DFT-r2SCAN run on N at the Σ5 (310)[001] symmetric tilt grain boundary in fcc Rh, 1.09 solute atoms per nm² (remark: this method missed its lab check) finished: minimum segregation energy over all sites, relative to the most stable bulk Rh site (negative if bound) = -1.34 eV